Calculated properties

Calculations on MoAuAl (space group No. 107) with HSE06 yield a mean density of states in a window of roughly ±0.2 eV centred on EF of 0.375 states/eV per atom and a ⟨vF⟩ of 5.020 10⁵ m/s.